Calculations on rock salt ZrN with the RPA on two polymorphs (on r2SCAN's orbitals) yield an energy above the other structure by the RPA of 14 meV per atom.